| compound | space group | method | imaginary part of the interband dielectric function at 3 eV | imaginary part of the interband dielectric function at 5 eV |
|---|---|---|---|---|
| Ni8Si2P | Immm | r²SCAN | 9.6 | 7.4 |